Calculated properties

Q: What does LAK give for AgCuS$_{4}$Sb$_{2}$ [No. 31] (remark: doubtful: it includes the strain energy of another functional's geometry)?
A: The CuSbS$_{2}$–AgSbS$_{2}$ mixing energy (Pnma endmembers as reference) is 6.570 meV atom⁻¹.

Q: What does HSE06 hybrid DFT give for Zn incorporated on the Al sublattice in Zr$_{2}$V$_{3}$Al intermetallic [No. 166] (1 in every 4 substituted) (remark: doubtful: the cell isn't fully relaxed)?
A: The DOS near E$_{F}$ (about ±0.4 eV) is 1.072 states/eV per atom.